Computed values

| Compound | Space group | Case | Method | Remark | Formation energy E_f [eV] |
|---|---|---|---|---|---|
| Cr3N | #149 | neutral V_Cr, 24-atom supercell, N-rich conditions | r²SCAN | - | 1.25 |
| In4AlN2As3 | P1 | neutral O interstitial, 30-atom cell, from the pure elements | r²SCAN | - | -1.72 |
| LaYAsSb | R3m | neutral Sb-on-As antisite, 28-atom cell, from the pure elements | r²SCAN | - | 0.79 |
| CaLaAl2Si2 | P-3m1 | neutral Ca interstitial, 24-atom cell, from the pure elements | GGA-PBEsol | - | 2.08 |
| ZnCd2S2Se | #8 | neutral Cd_Zn (site 1 of 2), 24-site supercell, all Δμ = 0 relative to the elemental phases | WC | doubtful: it includes the strain energy of another functional's geometry | 0.13 |
| Pt12ScMg3 | #123 | neutral Sc_Mg (site 2 of 2), 32-site supercell, all Δμ = 0 relative to the elemental phases | GGA-PBEsol | - | -1.97 |
| Ga5FeZr | #123 | neutral V_Ga (12-fold site), 28-site supercell, all Δμ = 0 relative to the elemental phases | GGA-PBEsol | - | 1.02 |
| Ga5InP2As4 | #8 | neutral In_Ga (site 2 of 5), 36-site supercell, all Δμ = 0 relative to the elemental phases | HSE | doubtful: it includes the strain energy of another functional's geometry | 0.37 |